First-principles data

surface reaction CC(O)CHCO_ads → OCCHCO_ads + C_ads over Co(0001) | r2SCAN+rVV10//rev-vdW-DF2 (remark: the same calculation in rev-vdW-DF2 missed its lab check) | activation barrier from the adsorbed reactant 0.81 eV
F_i defect in amorphous In-Ga-Zn oxide, cation ratio In:Ga:Zn = 1:1:4, at a site where it rests at charge -1 as a fluoride ion, with F bonded to Zn at 2.06 Å, In at 2.16 Å, Zn at 2.48 Å, Fermi level at the conduction band minimum, against ½F2 | HSE06 (remark: a learned potential made the glass; not checked against measurements; one site in one model) | formation energy (charge -1) -3.41 eV
β-Mo2N(001) surface reaction Mo(NH)F(ad) + H(ad) → Mo(NH)(ad) + HF(ad) (Mo/N termination) | harmonic transition-state theory on r2SCAN+rVV10//rev-vdW-DF2 (remark: the same calculation in rev-vdW-DF2 missed its lab check on barriers; the barrier may be far too high, as the path may not begin at the reactant's lowest pose) | log10 of the forward rate constant in s⁻¹ (200 °C, per site at unit coverages) -18.5 | log10 of the forward rate constant in s⁻¹ (300 °C, per site at unit coverages) -12.8 | log10 of the forward rate constant in s⁻¹ (400 °C, per site at unit coverages) -8.9
Gd-doped wurtzite GaN with Gd on 8.33% of cation sites, (0001) film at -3% biaxial strain, one quasi-random Ga44Gd4N48 cell | PBEsol (remark: not checked against measurements) | electromechanical coupling kt² 0.6 %
amorphous In-Ga-O with In:Ga = 3:1, O atom (bonded to 3 In and 1 Ga; 3.17 Å from the defect) at an O vacancy holding one H (charge -1; as H on metal; the missing O was bonded to 4 In; nearest metals Ga at 1.6 Å, In at 2.2 Å, In at 2.3 Å, In at 2.6 Å and In at 3.7 Å) | r²SCAN (remark: such values missed their lab check; a learned potential made the glass; it may ionize in a larger cell; metals trap two of the electrons, and in HSE06 such forms are almost never as stable as charge +1) | quadrupole coupling C_Q of ¹⁷O -1.98 MHz | field-gradient asymmetry η 0.70
HNEtMe adsorbed on amorphous SiO2 with 4.1 OH per nm², coverage 0.69 per nm², reacted: C3H10N (with H from the surface, unbound) | r2SCAN+rVV10 (remark: this method missed its lab check; one small patch, and a learned potential made the glass; the surface is metastable, as it has a lower form; other products may be lower) | reactive adsorption energy from the gas (negative if exothermic) -1.14 eV
surface-bound NH on the (111) facet of rhodium, 1.01 nm² cell | rev-vdW-DF2 (remark: the surface itself rearranges) | mean formation energy per adsorbate (11.9 per nm², against NH3(g) and H2(g)) 0.47 eV | mean formation energy per adsorbate (12.9 per nm², against NH3(g) and H2(g)) 0.55 eV
CH2CCHCCH adsorbed on Mo(111) | optB88-vdW//rev-vdW-DF2 (remark: the same calculation in rev-vdW-DF2 missed its lab check) | adsorption energy (negative if bound) -4.93 eV | formation energy (against CH4(g) and H2(g)) 4.30 eV
H diffusion in the fcc Ag matrix, away from grain boundaries | r²SCAN (remark: this method missed its lab check) | migration barrier of the interstitial H 0.18 eV
bare (111)-oriented copper surface, ordered monolayer of the thiol C11H22S (R-SH → RS* + ½ H2, R = undec-10-enyl) | r2SCAN+rVV10 on rev-vdW-DF2 geometries (remark: not checked against measurements; without the metal adatoms that real thiolates bind; a small difference, which magnifies errors) | reaction energy per added molecule (on going from 3.64 to 4.55 per nm², negative if favourable) -1.7 eV | reaction energy per added molecule (on going from 4.55 to 5.21 per nm², negative if favourable) -2.6 eV
O vacancy near the interface of Hf0.5Zr0.5O2/SiO2 on Si(001), 1.7 Å into the amorphous SiO2 from interface 3, the second interface of SiO2 with Hf0.5Zr0.5O2, at a site bonded to 2 Si | HISS (remark: one site in one model; not converged with the cell's size; the same calculation in HSE06 missed its lab check) | effective correlation energy U (charge +1) -1.77 eV
Nb3Se4 [P6_3/m, No. 176], r2SCAN structure | PBEsol + Boltzmann transport with a constant mean free path (remark: the same calculation in r2SCAN missed its lab check; the mean Hall coefficient's sign depends on the scattering that is assumed; so anisotropic that a polycrystal's value can lie far from the mean) | ordinary weak-field Hall coefficient at 295 K (negative if electron-like) (field along a) -4.30 ×10⁻¹⁰ m³/C | ordinary weak-field Hall coefficient at 295 K (negative if electron-like) (field along c) -46.1 ×10⁻¹⁰ m³/C | ordinary weak-field Hall coefficient at 295 K (negative if electron-like) (averaged over directions) -18.2 ×10⁻¹⁰ m³/C
SrAu5 [P6/mmm, No. 191], r2SCAN structure | r2SCAN + Boltzmann transport with a constant mean free path (remark: this method missed its lab check) | apparent carrier density from the size of the mean Hall coefficient at 295 K 2.02 ×10²² cm⁻³ | Hall mobility at 295 K per nm of mean free path 2.39 cm²/(V s)
tetragonal (P42/nmc) HfO2 with Gd on 6.25% of the cation sites and compensating vacancies on 1.56% of the O sites, clamped to the polar phase's (111) plane at +3% biaxial strain, in its own lowest orientation, one quasi-random Hf30Gd2O63 cell | LDA (remark: not checked against measurements; the tetragonal cell is distorted, and is tetragonal only on average) | mean optical permittivity 5.07
reaction ZrS2(g) → ZrS(g) + S(g) | PBE0-D3(BJ)//ωB97X-D3(BJ) (remark: not checked against measurements; a ground state's spin is unsure) | bond dissociation energy at 0 K 5.12 eV
gaseous Ge(SH), name: (sulfanyl)germanium | ωB97M-V//ωB97X-D3(BJ) | ground-state spin multiplicity 2
As(NH2)3 → As(NH2)2 + NH2 (gas phase) | B2GP-PLYP-D3(BJ)//ωB97X-D3(BJ) (remark: not checked against measurements) | bond dissociation energy at 0 K 2.96 eV
amorphous InGaZnO4, Zn atom (bonded to 5 O; 3.93 Å from the defect) at interstitial H (charge +1; as a hydroxyl; nearest metals Zn at 2.5 Å, Ga at 2.5 Å, In at 2.6 Å, In at 3.4 Å and In at 3.4 Å) | LAK on r2SCAN geometries (remark: such values missed their lab check; a learned potential made the glass) | quadrupole coupling C_Q of ⁶⁷Zn 14.3 MHz
β-MgPd3 [Pm-3m], r2SCAN structure | LAK + Boltzmann transport with a constant mean free path (remark: not checked against measurements) | transverse orbital magnetoresistance Δρ/ρ (averaged over three axes, with field times mean free path at 100 T nm) 2.1 % | transverse orbital magnetoresistance Δρ/ρ (averaged over three axes, with field times mean free path at 1000 T nm) 46 % | longitudinal orbital magnetoresistance Δρ/ρ (averaged over three axes, with field times mean free path at 100 T nm) 0.59 % | longitudinal orbital magnetoresistance Δρ/ρ (averaged over three axes, with field times mean free path at 1000 T nm) 9.3 %
gas-phase electron–BF2(NH3) collision process yielding the BF(NH3)⁺ fragment ion, a neutral F atom and 2 free electrons | PBE0-D3(BJ)//ωB97X-D3(BJ) (remark: not checked against measurements) | thermochemical threshold energy at 0 K 12.62 eV
I41/amd TiO2 (anatase) as a freestanding (101) slab 4 cation layers thick, 2×1 cell, with 2 × (O replaced by 2 F) on each face per 39 Å² cell | one-shot HSE06 on r2SCAN+rVV10 orbitals and geometries (remark: not checked against measurements; the k-mesh can miss a band edge) | ionisation energy (mean of both faces) 10.30 eV
intermediate in the gas-phase ligand-exchange reaction TaBr5 + AlI3 → TaBr4I + AlBrI2, singlet, with both the old and the new bonds | ωB97M-V//ωB97X-D3(BJ) (remark: not checked against measurements) | enthalpy at 298 K relative to the separated reactants -86.0 kJ/mol
gas-phase reaction InH2(NEt2) → InH3 + EtN=CHMe | transition-state theory on CCSD(T)//PBE0-D3(BJ) (remark: not checked against measurements) | log10 of the high-pressure rate constant in s⁻¹ (200 °C) -1.2 | log10 of the high-pressure rate constant in s⁻¹ (300 °C) 1.3 | log10 of the high-pressure rate constant in s⁻¹ (400 °C) 3.0
MoSi2 [I4/mmm], free-standing 0.59 nm thick (101) film, 6 atomic layers, both faces Si-terminated and cut 0.99 Å above the next Mo layer, with 7.4 Cl atoms/nm² adsorbed in an ordered layer on the top face | RPBE on rescaled r2SCAN geometries | density of states at the Fermi level (per atom of the conductor) 0.319 states/(eV atom)